Calculated properties

## In2O3 in the amorphous phase, O atom (neighbours In at 2.08 Å (which has 5 O), In at 2.12 Å (6 O), In at 2.14 Å (6 O)), defect-free, quenched sample 2, 1 eV broadening, energy scale calibrated to ZnO's measured peak
LAK with a full core hole on r2SCAN geometries results
remark: such values missed their lab check; a learned potential made the glass
onset of the O K-edge absorption (where the cross-section reaches 0.25 Mb): 531.07 eV
centroid of the O K-edge absorption (over 528 to 548 eV): 538.01 eV
peak energy of the O K-edge absorption (1st of 2 peaks): 532.5 eV
peak energy of the O K-edge absorption (2nd of 2 peaks): 537.6 eV

## amorphous In-Zn mixed oxide with a molar In-to-Zn ratio of 1:3, Zn atom (bonded to 4 O at 1.94 to 2.00 Å), defect-free, quenched sample 3
HSE06 on r2SCAN geometries results
remark: such values missed their lab check; a learned potential made the glass
quadrupole coupling C_Q of ⁶⁷Zn: 17.3 MHz

## dissociative electron ionisation of an isolated HfFCl molecule into HfCl⁺, atomic fluorine and 2 outgoing electrons
B2GP-PLYP-D3(BJ)//ωB97X-D3(BJ) results
remark: not checked against measurements
thermochemical threshold energy at 0 K: 13.82 eV

## zircon-type ZrSiO4, zinc substitutional on zirconium (ZnZr)
r2SCAN results
distance from the Zn atom to its nearest neighbour, O (charge 0): 2.00 Å
displacement of the Zn atom from the lattice site (charge 0): 0.34 Å
distance from the Zn atom to its nearest neighbour, O (charge -1): 2.06 Å
displacement of the Zn atom from the lattice site (charge -1): 0.15 Å

## gaseous WF3(NH2), name: amidotrifluorotungsten
B2GP-PLYP-D3(BJ)//ωB97X-D3(BJ) results
remark: not checked against measurements; spin-contaminated
vertical ionization energy: 9.12 eV

## the reaction SiSiSi* → Si2* + Si* on Rh(111)
optB88-vdW//rev-vdW-DF2 results
remark: not checked against measurements; an adsorbate's atoms are at most weakly bonded to each other
reaction energy (each species adsorbed separately): -0.14 eV

## monoclinic HfO2 in P21/c, vacancy of Hf next to interstitial H, charge -3
r2SCAN results
Bader charge of O (one atom 1.5 Å from the defect's centre): -1.34 e
Bader charge of O (one atom 1.9 Å from the defect's centre): -1.24 e
Bader charge of O (one atom 2.3 Å from the defect's centre): -1.23 e
Bader charge of O (one atom 2.6 Å from the defect's centre): -1.30 e
Bader charge of O (one atom 2.7 Å from the defect's centre): -1.28 e
Bader charge of O (one atom 2.8 Å from the defect's centre): -1.30 e

## chlorine substituted for silicon at the (101) twin boundary in MnP-structured NiSi, 0.99 solute atoms per nm²
RPBE results
remark: not checked against measurements; a lower structure may exist
segregation energy from the same sort of site in bulk NiSi (negative if bound) (most stable site): -0.56 eV

## Cu(cyclo[CH2CH2CHCHCH2CHCHCH])(hfac) adsorbed on Cu(111), hfac: hexafluoroacetylacetonate
rev-vdW-DF2 results
remark: some starts fell apart, so it may be short-lived
shortest bond from adsorbate Cu to surface Cu: 2.43 Å
shortest bond from adsorbate C to surface Cu: 2.15 Å
longest C-C bond length within the adsorbate: 1.55 Å
Cu-C bond length within the adsorbate: 2.15 Å
longest Cu-O bond length within the adsorbate: 2.13 Å
O-C bond length within the adsorbate: 1.26 Å

## reaction Mo(C6H6)* → Mo(cyclo[CCHCHCHCHCH])* + H* on Mo(321)
rev-vdW-DF2 results
remark: the barrier may be far too high, as the path may not begin at the reactant's lowest pose
C-H distance in the transition state (breaking bond): 1.56 Å
magnitude of the transition state's imaginary frequency (rigid slab): 1044 cm-1
net Bader charge on the adsorbate in the transition state: -0.42 e
zero-point correction to the forward barrier: -0.07 eV

## dissociation of adsorbed CHOH into adsorbed CH and OH on the Si-terminated NiSi2(111) surface
optB88-vdW//rev-vdW-DF2 results
remark: the same calculation in rev-vdW-DF2 missed its lab check
activation barrier from the adsorbed reactant: 0.64 eV

## bare (110)-oriented tungsten surface, N atom (in C8H24N4Ta; bonded to 2 C and Ta) of reacted Ta(NMe2)5 (split into C8H24N4Ta (on W) and C2H6N (on W)), coverage 0.88 per nm²
PBEsol ΔSCF on r2SCAN+rVV10 geometries results
remark: not checked against measurements; other products may be lower; the hole is probably overscreened in this small cell; a charge-transfer final state, so the main line may lie higher
core-level N 1s binding-energy shift (relative to N bonded to 2 C and Ta in gaseous Ta(NMe2)5, the mean over its unlike such atoms, after adding the adsorbate-free surface's work function): 0.13 eV

## HfO2/SiO2 on Si0.75Ge0.25(001) strained to Si, O atom (bonded to 2 Si at 1.62 Å with an angle of 147°; 2.5 Å into the amorphous SiO2 from the Si0.75Ge0.25/SiO2 interface at the channel's upper face) in a stack
PBEsol ΔSCF on HSE06 geometries results
remark: atoms' shifts narrowly missed their lab check; one small model of the interface; the alloy is an ordered stand-in
core-level O 1s binding-energy shift (relative to the mean line inside the amorphous SiO2 on the channel's upper face): 0.01 eV
initial-state part of the O 1s shift (relative to the mean line inside the amorphous SiO2 on the channel's upper face): -0.03 eV
final-state (screening) part of the O 1s shift (relative to the mean line inside the amorphous SiO2 on the channel's upper face): 0.04 eV

## pair of neutral Ni and Zn atoms in vacuum, lowest electronic state found, classical scattering by the repulsive part of the potential, by centre-of-mass energy
scalar-relativistic LDA results
remark: not checked against measurements
momentum-transfer cross section (at 100 eV): 3.45 Å²
momentum-transfer cross section (at 300 eV): 2.17 Å²
momentum-transfer cross section (at 1000 eV): 1.14 Å²
momentum-transfer cross section (at 3000 eV): 0.589 Å²

## Ru (0001), bare, bis(cyclopentadienyl)ruthenium adsorbed on a full inhibitor layer of 3-hexyne (bound by hexyne → C6H9* + ½ H2; 3.2 per nm²), less one molecule per cell,, 1.57 nm² cell
r2SCAN+rVV10 results
remark: not checked against measurements
molecular adsorption energy (negative if bound): -0.59 eV

## amorphous Ga-Zn mixed oxide with a molar Ga-to-Zn ratio of 2:1, O vacancy (charge +1; the missing O was bonded to 3 Ga; nearest metals Ga at 1.6 Å, Ga at 1.8 Å, Ga at 1.9 Å, Ga at 3.3 Å and Zn at 3.5 Å)
HSE06 results
remark: not checked against measurements; a learned potential made the glass; it may ionize in a larger cell
energy relative to the mean of the two neighbouring charge states (positive if this form is never stable): 0.72 eV

## partially F-terminated AlN(0001) (three F to every four top Al atoms), surface Al atom (bonded to 3 N and F; 1.8 Å below the adsorbate-free surface's top heavy atom) beside reacted AlCl3 (split into AlCl2 (on Al and F) and Cl (on Al)), coverage 1.00 per nm²
r2SCAN ΔSCF on r2SCAN+rVV10 geometries results
remark: its lab check passed, but had no case like this; the slab has an unscreened polarization field; the slab's own field lowers the top's lines by roughly 0.55 eV against the substrate's; other products may be lower
core-level Al 2p3/2 binding-energy shift (relative to the substrate's own line): 0.91 eV
initial-state part of the Al 2p3/2 shift (relative to the substrate's own line): 0.64 eV

## one Cu atom on substrate-free monolayer 1H-TaS2 with one vacant Ta site, where it lands
rev-vdW-DF2 results
remark: the same calculation in r2SCAN+rVV10 missed its lab check
distance from the sheet's mid-plane: 1.37 Å

## one W adatom on freestanding monolayer h-BN with a ring vacancy of six atoms
r2SCAN+rVV10 results
remark: not checked against measurements; the atom falls into the opening, which then holds it; leaving the opening costs more
barrier to pass through the sheet from where it lands: 0.00 eV

## diamond cubic Si in Fd-3m, Te on Si's site, in its lowest form at each charge
r2SCAN results
transition level above valence band (+2/+1): 0.39 eV
pressure coefficient of the transition level's height above the valence band (+2/+1): -7 meV/GPa
pressure coefficient of the transition level's depth below the conduction band (+2/+1): -10 meV/GPa
measured: Si (Fd-3m): defect level above the valence band = 0.73 eV (for Te, double donor, Te+/Te2+ (A-center), optical threshold, approximate, photo-ESR)

## GaN, platinum substitutional on gallium (PtGa), net spin 2 μB at charge -1 and 1 μB at charge -2
r2SCAN results
remark: the carrier changes its orbital on the way; one charge would lose its carrier to a band; such barriers missed their lab check, and real ones can be far lower
classical capture barrier from the configuration-coordinate curves (electron capture at charge -1): 0.30 eV
Marcus capture barrier (electron capture at charge -1): 0.28 eV
Marcus capture barrier (hole capture at charge -2): 1.16 eV

## dissociative electron capture by gaseous SiF2I to give SiFI + F⁻
CCSD(T)//ωB97X-D3(BJ) results
remark: not checked against measurements
thermochemical threshold energy at 0 K: 1.32 eV

## SiCl3F adsorbed on Ru/Si-terminated CsCl-type RuSi(110)
optB88-vdW//rev-vdW-DF2 results
remark: the same calculation in rev-vdW-DF2 missed its lab check
adsorption energy (negative if bound): -0.49 eV
formation energy (against HF(g), SiH4(g), HCl(g) and H2(g)): -4.26 eV

## HfN in Fm-3m, no. 225, random distribution of Cl on the N sublattice, 5.8 per 100 lattice sites, or 12% of the N sites
PBEsol results
root-mean-square displacement of the atoms from their lattice sites: 0.16 Å
largest principal strain against the perfect crystal at equal volume (in any cell, uncertain by up to 2 points): 0.6 %

## amorphous InGaZnO4 cooled from the melt at 270 K/ps, O atom (neighbours In at 2.06 Å (which has 5 O), In at 2.06 Å (5 O), In at 2.10 Å (5 O); 3.3 Å from the defect) at an O vacancy (charge 0; the missing O was bonded to 2 In and 1 Ga; nearest metals Ga at 1.6 Å, In at 1.7 Å, In at 2.5 Å, In at 3.5 Å and In at 3.5 Å), 1 eV broadening, energy scale calibrated to ZnO's measured peak
LAK with a full core hole on r2SCAN geometries results
remark: not checked against measurements; a learned potential made the glass
peak cross-section of the O K-edge absorption (1st of 3 peaks): 0.76 Mb
peak cross-section of the O K-edge absorption (2nd of 3 peaks): 0.66 Mb
peak cross-section of the O K-edge absorption (3rd of 3 peaks): 0.44 Mb

## amorphous In-Ga-Zn-O (In:Ga:Zn = 3:1:2), O atom (bonded to 4 In at 2.16 to 2.23 Å), defect-free, quenched sample 6
LAK on r2SCAN geometries results
remark: such values missed their lab check; a learned potential made the glass
quadrupole coupling C_Q of ¹⁷O: 2.68 MHz

## gas-phase dissociative ionization e⁻ + GeCl2(thf) → GeCl(thf)⁺ + Cl + 2 e⁻, thf: tetrahydrofuran
PBE0-D3(BJ)//ωB97X-D3(BJ) results
remark: not checked against measurements
thermochemical threshold energy at 0 K: 10.06 eV

## reaction Ni(EtCp)2* → Ni(cyclo[C(CHCH3)CHCHCHCH])(EtCp)* + H* on Ni(111)
r2SCAN+rVV10//rev-vdW-DF2 results
remark: the same calculation in rev-vdW-DF2 missed its lab check
activation barrier from the adsorbed reactant: 0.47 eV
energy of the transition state relative to the gas-phase reactant: -1.46 eV

## the reaction Ti(N(CH3)2)2* → Ti(CH3NCH2)(N(CH3)2)* + H* on Si/Ti-terminated C54-TiSi2(131) (axes a < b < c)
harmonic transition-state theory on optB88-vdW//rev-vdW-DF2 results
remark: the same calculation in rev-vdW-DF2 missed its lab check on barriers
log10 of the forward rate constant in s⁻¹ (200 °C): 7.4
log10 of the forward rate constant in s⁻¹ (300 °C): 8.2
log10 of the forward rate constant in s⁻¹ (400 °C): 8.8
log10 of the backward rate constant in s⁻¹ (300 °C, per site at unit coverages): 8.5

## polar orthorhombic ZrO2 whose cation sites are 6.25% La and 6.25% Y, with 3.12% of the O sites vacant to compensate, stress-free, one quasi-random Zr28La2Y2O62 cell
HSE06 results
remark: not checked against measurements; the polar phase is strongly distorted
lattice constant a: 5.266 Å
lattice constant b: 5.124 Å
lattice constant c: 5.160 Å

## Ga2O3 in the amorphous phase, Ga atom (bonded to 4 O and 1 H; to 5 O without the defect; 1.93 Å from the defect) at an O vacancy holding one H (charge -1; as H on metal; the missing O was bonded to 3 Ga; nearest metals Ga at 1.3 Å, Ga at 1.6 Å, Ga at 2.6 Å, Ga at 3.5 Å and Ga at 3.5 Å)
r2SCAN results
remark: not checked against measurements; a learned potential made the glass; metals trap two of the electrons, and in HSE06 such forms are almost never as stable as charge +1; without the cell's charged background, about 0.2 eV higher per unit of positive charge; with the core hole its sign may differ
initial-state Ga 1s binding-energy shift (relative to its element's mean in the defect-free film): -0.22 eV
initial-state Ga 1s binding-energy shift (relative to the same atom without the defect): -0.14 eV

## Al2O3 (amorphous, 7.2 surface OH per nm²), intact adsorbed SiMe3(OMe), coverage 0.90 per nm²
r2SCAN on r2SCAN+rVV10 geometries results
remark: one small patch, and a learned potential made the glass; the surface is metastable, as it has a lower form
shift of the vacuum level by the adsorbate (relative to the adsorbate-free surface): -0.77 eV